Simulation summary

S interstitial at the 1/3⟨11-20⟩{1-100} edge dislocation in Ru in P63/mmc, No. 194 (Burgers vector 1/3⟨11-20⟩, line along [0001], glide plane (1-100), one defect per 8.5 Å of line) was studied in RPBE on PBEsol geometries (remark: the same calculation in r2SCAN missed its lab check in other metals), where its binding energy to the dislocation (positive if they attract) equals 4.57 eV. Ca-Hf co-doped wurtzite AlN with 16.7% Ca and 16.7% Hf on the cation sites ((0001) film at +2% biaxial strain, one quasi-random Al32Ca8Hf8N48 cell, single domain) was studied in DFT (LDA) (remark: not checked against measurements), where its elastic constant C11 equals 257 GPa, its elastic constant C12 equals 127 GPa, its elastic constant C13 equals 117 GPa, its elastic constant C33 equals 173 GPa and its elastic constant C44 equals 93 GPa. An O atom (bonded to 1 In, 1 Ga and 1 Zn; 2.91 Å from the defect) at interstitial H (charge -1; as H on metal; nearest metals Zn at 1.7 Å, Ga at 1.7 Å, Zn at 2.8 Å, Zn at 2.9 Å and Ga at 3.1 Å) in amorphous In-Ga-Zn oxide (In:Ga:Zn = 5:1:3) was studied in LAK on r²SCAN geometries (remark: such values missed their lab check; a learned potential made the glass; usually not the lowest form at this charge; includes a lasting rearrangement of the glass), where its quadrupole coupling C_Q of ¹⁷O equals 5.11 MHz. an m-ZrO2 (111) slab in vacuum (P21/c, 2 cation layers) (with 4 H2O taken up on each face per 49 Å² cell) was studied in one-shot HSE06 on r²SCAN+rVV10 orbitals and geometries (remark: not checked against measurements; sensitive to the arrangement of H; the k-mesh can miss a band edge), where its ionisation energy (mean of both faces) equals 7.26 eV, its electron affinity (mean of both faces) equals 1.45 eV and its computed band gap (counting any surface states) equals 5.82 eV. Within DFT (r2SCAN), BaIrGe3 in I4mm (r2SCAN structure) is found to have a mean Fermi velocity of 6.48 ×10⁵ m/s. Within RPBE on rescaled r²SCAN geometries, a free-standing (112) nanofilm (thickness 0.23 nm) of Al3Ti intermetallic in I4/mmm, No. 139 (D022 structure, 1 atomic layer, 300 K, current along [1-10]) (remark: not checked against measurements) is found to have a ballistic conductance per width of 2.62 G₀/nm, a ballistic conductance per cross-sectional area of 0.876 ×10¹⁵ S/m², a ratio to the bulk's ballistic conductance per area of 1.83, a ratio to the bulk's conductivity (at the same constant relaxation time) of 1.99 and a share of the ballistic conductance in the majority spin channel of 41 %. Within transition-state theory on optB88-vdW//r²SCAN+rVV10 (no better than guessing on published processes), the initial uptake of MoF6 after the inhibitor acetic acid (100 Pa; a layer with a one-molecule gap in each cell wherever it stays) on bare W(110) versus amorphous Si3N4 with surface densities of 4.3 nm⁻² NH2 and 4.3 nm⁻² NH (precursor at 10 Pa) (remark: r2SCAN+rVV10 missed its lab check on sticking probabilities; first steps on ideal surfaces, not a film's selectivity; one patch of a glass that a learned potential made; the limits are for a further step that takes 1 s or no time; the slab has a lower form; this approach missed its lab check on selectivity; uptake on W(110) is rough) is found to have a lower limit of log10 of the uptake rate on W(110) over that on Si3N4 (250 °C) of 3.1, a lower limit of log10 of the uptake rate on W(110) over that on Si3N4 (400 °C) of 1.2, a upper limit of log10 of the uptake rate on W(110) over that on Si3N4 (250 °C) of 6.3 and a upper limit of log10 of the uptake rate on W(110) over that on Si3N4 (400 °C) of 7.5. Within RPBE on rescaled rev-vdW-DF2 geometries, O_Si in ScSi(010) (Sc-terminated, site depth 2.1 Å) (axes c < a < b, O relaxes off the site) (remark: the same calculation in rev-vdW-DF2 missed its lab check on pure metals) is found to have a substitution energy (O taken from gaseous H2O minus H2, Si returned to solid Si) of 0.36 eV and a segregation energy (from the like site 5.4 Å deep, negative if this site is favored) of -0.10 eV. Within ωB97M-V//r²SCAN+rVV10, the reaction MoO2Br2 → MoO2Br* + Br* at a full inhibitor layer of acetylacetone (enol) (bound by Hacac + OH* → C5H7O2* + H2O; 3.6 per nm²), less one molecule per cell, on a-Al2O3 with a surface OH coverage of 7.2 per nm² (1.11 nm² cell) (remark: not checked against measurements; a product has no bond to the surface, and might desorb; one patch of a glass that a learned potential made; the slab has a lower form) is found to have a reaction energy (from the separated reactants to the adsorbed products) of -1.26 eV. Within DD-PBE0, interstitial H in amorphous In-Ga-Zn oxide (In:Ga:Zn = 1:3:2) (168-atom sample no. 1, Fermi level at the conduction band minimum, against ½H2) (remark: a learned potential made the glass; the activation energy is too high, to judge by measurements) is found to have a lowest formation energy plus long-range migration barrier (charge +1) of 1.12 eV. An O atom (bonded to 1 In, 1 Ga and 1 Zn; 3.23 Å from the defect) at interstitial H (charge +1; as a hydroxyl; nearest metals Ga at 2.5 Å, Zn at 2.5 Å, Zn at 2.7 Å, Ga at 2.8 Å and Ga at 3.0 Å) in InGaZnO4 in the amorphous phase was studied in LAK on r²SCAN geometries (remark: such values missed their lab check; a learned potential made the glass; includes a lasting rearrangement of the glass), where its quadrupole coupling C_Q of ¹⁷O equals -3.06 MHz. gaseous Ta(NH2)4⁻ (singlet, anion of: tetraamidotantalum) was studied in PBE0-D3(BJ)//ωB97X-D3(BJ) (remark: the ion is at best metastable), where its electronic energy of the triplet relative to the singlet equals 0.27 eV. Within rev-vdW-DF2, an ordered monolayer of the phosphonic acid C4H11O3P (R-PO(OH)2 → RPO3H* + ½ H2, R = butyl) on bare Ag(111) (3.97 molecules per nm², 2 per cell) (remark: this kind of calculation missed its lab check; such changes were mostly too negative) is found to have a change in work function on coating of -0.60 eV. Within PBE0-D3(BJ)/SMD//B3LYP-D4 with no outer waters, the aqueous conversion of [Zn(C6H5O3)(H2O)4]⁺ (octahedral, singlet, ligand bound by 1 carbonyl O and 1 phenolic O) to [Zn(C6H5O3)(H2O)2]⁺ (tetrahedral, singlet, ligand bound by 1 carbonyl O and 1 phenolic O) (balanced by liquid water; ligand, in any protonation state: maltolate) (remark: not checked against measurements) is found to have a standard Gibbs energy change at 25 °C of 13.5 kJ/mol. The etch step (*Si)3SiF + H2O(g) + H2O(g) → (*Si)3Si(OH) + HF(g) + H2O(g) (H2O replacing F, with a second H2O as the proton's relay) on Si(111), with one F on each top Si atom (1.15 nm² cell) was studied in rev-vdW-DF2//r²SCAN+rVV10 (remark: not checked against measurements), where its co-adsorption energy of both molecules before reaction (negative if bound) equals -0.74 eV, its reaction energy (from the separated reactants to the separated products) equals 0.25 eV, its reaction energy (from the separated reactants to the adsorbed products, before desorption) equals -0.54 eV and its desorption energy of both gaseous products equals 0.80 eV. Within transition-state theory on r²SCAN+rVV10, the reaction O-H* + Hf(NEtMe)4 → O-Hf(NEtMe)3* + HNEtMe (Hf(NEtMe)4 = tetrakis(ethylmethylamido)hafnium) at a full inhibitor layer of butylphosphonic acid (bound by BuPO3H2 + OH* → PC4H10O3* + H2O; 3.3 per nm²) on a-HfO2 with a surface OH coverage of 6.7 per nm² (1.19 nm² cell, gas at 10 Pa) (remark: not checked against measurements; a structure isn't fully relaxed; from a constrained structure, not a true saddle; one patch of a glass that a learned potential made; other bonds change too; the final products' energy is unknown; with estimated vibrations) is found to have a log10 of the net rate per site in s⁻¹, ignoring competing reactions (150 °C) of -49.3, a log10 of the net rate per site in s⁻¹, ignoring competing reactions (250 °C) of -41.3 and a log10 of the net rate per site in s⁻¹, ignoring competing reactions (350 °C) of -35.8. the product complex of the gas-phase protolysis MoCp(CO)2(NO) + HCl → MoCl(CO)2(NO) + CpH (singlet) was studied in PBE0-D3(BJ)//ωB97X-D3(BJ) (remark: not checked against measurements), where its enthalpy at 298 K relative to the separated reactants equals 14.2 kJ/mol. Within r²SCAN+rVV10 on rescaled rev-vdW-DF2 geometries, outward diffusion of C at the Ru/Si-terminated CsCl-type RuSi(110) surface (1.4 C atoms/nm², from its most stable site up to 2.15 Å deep to that on the surface) (remark: not checked against measurements) is found to have an overall barrier (without zero-point energy) of 0.22 eV. Within HSE06 + Boltzmann transport with a constant mean free path, Sc5Rh2In4 intermetallic in Pbam, No. 55 (r2SCAN structure, axes c < a < b) (remark: the same calculation in r2SCAN missed its lab check; so anisotropic that a polycrystal's value can lie far from the mean) is found to have an apparent carrier density from the size of the mean Hall coefficient at 295 K of 15.1 ×10²² cm⁻³ and a Hall mobility at 295 K per nm of mean free path of 0.185 cm²/(V s). Within HSE06//r²SCAN+rVV10, initially bare MgO(100), after replacing 2.8 O per nm² by 2 Cl each (1.41 nm² cell) (remark: a rebuilt layer, which a real surface needn't reach) is found to have a highest occupied level of the slab's upper half (relative to vacuum) of -8.03 eV and a lowest unoccupied level of the slab's upper half (relative to vacuum) of -2.31 eV. The reaction P=O + HF → P(F)-OH of one molecule with one P=O bond in borophosphosilicate glass with three B and two P to 14 Si (modelled as Si28B6P4O75) (at one 1.45 Å bond picked for a low transition state, with the attacked P bonded to 4 O, and the double bond's O to 1 P, in the product) was studied in r²SCAN+rVV10 (remark: the glass is a bond-switching model), where its Bader charge of the attacked P equals 3.80 e, its Bader charge of the double bond's O equals -1.39 e, its Bader charge of the molecule's F equals -0.83 e and its Bader charge of the transferred H equals 0.67 e. Within transition-state theory on ωB97M-V//r²SCAN+rVV10, acetone adsorbed on amorphous SiO2 with 4.1 OH per nm² (1.45 nm² cell) (remark: not checked against measurements; one patch of a glass that a learned potential made; the slab has a lower form) is found to have a Arrhenius activation energy of molecular desorption (250 °C) of 1.04 eV, a log10 of the rate constant of molecular desorption in s⁻¹ (150 °C) of 5.1, a log10 of the rate constant of molecular desorption in s⁻¹ (250 °C) of 7.5, a log10 of the rate constant of molecular desorption in s⁻¹ (350 °C) of 9.1 and a log10 of the rate constant of molecular desorption in s⁻¹ (450 °C) of 10.3. Within rev-vdW-DF2, the breakup of surface-bound COH into surface-bound CO and H fragments on (021)-oriented, Si-terminated C49 TiSi2 (crystal axes chosen so that a < c < b) (remark: not checked against measurements) is found to have a reaction energy (each species adsorbed separately) of -0.68 eV. the gas-phase oxidative addition RhCp(CO) + CH3CH2I → Rh(C2H5)CpI(CO) was studied in transition-state theory with Eckart tunneling on r²SCAN-D4//ωB97X-D3(BJ) (remark: the same calculation in ωB97M-V missed its lab check on rates; overstated, as the saddle lies below the reactants; may be far slower at low pressure; backside and radical paths weren't searched), where its log10 of the rate constant in cm³ molecule⁻¹ s⁻¹ (100 °C, high-pressure limit) equals -9.8, its log10 of the rate constant in cm³ molecule⁻¹ s⁻¹ (200 °C, high-pressure limit) equals -10.6, its log10 of the rate constant in cm³ molecule⁻¹ s⁻¹ (300 °C, high-pressure limit) equals -11.4 and its log10 of the rate constant in cm³ molecule⁻¹ s⁻¹ (400 °C, high-pressure limit) equals -12.0. iron-doped Hf0.5Zr0.5O2 in the polar Pca2_1 phase, Fe on 18.8% of cation sites with compensating V_O on 4.69% of O sites (stress-free, one quasi-random Hf13Zr13Fe6O61 cell, uniform polarization reversal with the polar and spacer layers swapping roles) was studied in HSE06 on r²SCAN+rVV10 geometries (remark: includes an atom's hop to another site; an electronic state is unsure), where its computed band gap (at the transition state) equals 3.34 eV. the aqueous oxidation of the Ge-H bond of GeH(SiH3)(OH)-H (a cluster model of SiGe) by H2O2 (3 further explicit waters, etchant at 1 mol/L, one-step oxidation) was studied in ωB97M-V/SMD//B3LYP-D4 (remark: this method missed its lab check; B3LYP-D4 and ωB97M-V disagree, so the saddle may be misplaced; probably too high, as this functional overestimates saddles with a long O-O bond; ωB97M-V's barriers for Ge and SiGe are far above those from measured etch rates), where its gas-phase electronic part of the Gibbs energy barrier at 25 °C equals 58.7 kJ/mol, its continuum solvation part of the Gibbs energy barrier at 25 °C equals 56.2 kJ/mol, its zero-point part of the Gibbs energy barrier at 25 °C equals -3.6 kJ/mol, its thermal enthalpy part of the Gibbs energy barrier at 25 °C equals -0.4 kJ/mol and its entropic (-TΔS) part of the Gibbs energy barrier at 25 °C equals 51.4 kJ/mol. magnesium-doped Hf0.5Zr0.5O2 in the polar Pca2_1 phase, Mg on 6.25% of cation sites with compensating V_O on 3.12% of O sites ((001) film at -2% biaxial strain, one quasi-random Hf15Zr15Mg2O62 cell, single domain, axis 1 the long one and 3 along the polarization as counted from fluorite) was studied in DFT (LDA) (remark: not checked against measurements), where its piezoelectric constant d33,f of a clamped film (along its normal) equals 1.04 pm/V. Within DFT (r2SCAN), an O atom (bonded to 3 In; 2.67 Å from the defect) at interstitial H (charge -1; as H on metal; nearest metals In at 1.8 Å, In at 2.2 Å, In at 2.8 Å, In at 3.4 Å and In at 3.5 Å) in amorphous In2O3 (remark: such values missed their lab check; a learned potential made the glass; usually not the lowest form at this charge) is found to have a quadrupole coupling C_Q of ¹⁷O of 5.29 MHz and a field-gradient asymmetry η of 0.20. A free-standing (0001) nanofilm (thickness 1.75 nm) of MoP (molybdenum phosphide) in P-6m2, No. 187 (11 atomic layers, both faces Mo-terminated) was studied in RPBE on rescaled r²SCAN geometries (remark: not checked against measurements), where its excess energy over the bulk crystal (0 K, surplus atoms referred to Mo metal) equals 0.303 eV/atom and its excess energy per nominal surface area (0 K, surplus atoms referred to Mo metal) equals 2.91 J/m². Within ωB97M-V//ωB97X-D3(BJ), the gas-phase dissociation GaMe(SiMe3)⁻ → Ga(SiMe3)⁻ + CH3 (remark: not checked against measurements) is found to have a dissociation energy at 0 K of 2.45 eV. Within PBE0-D3(BJ), the gas-phase reaction WF5 → WF4 + F is found to have a W-F distance to the leaving ligand in the reactant of 1.882 Å, a total Wiberg-Mayer bond order to the leaving ligand of 0.73, a relaxed force constant of the bond that breaks of 450 N/m, a Bader charge on the leaving ligand in the reactant of -0.65 e and an electronic dissociation energy to unrelaxed fragments of 584 kJ/mol. the NiSi(111) slab with one Zn atom substituted at the Ni site 4.0 Å below its Ni/Si-terminated surface (axes b < a < c) was studied in rev-vdW-DF2, where its height of Zn above the clean surface's top atoms equals -3.90 Å, its displacement of Zn from the lattice site equals 0.10 Å, its distance from Zn to the nearest Si equals 2.40 Å, its distance from Zn to the nearest Ni equals 2.61 Å, its Bader charge of Zn equals 0.06 e and its largest displacement of a host atom equals 0.17 Å.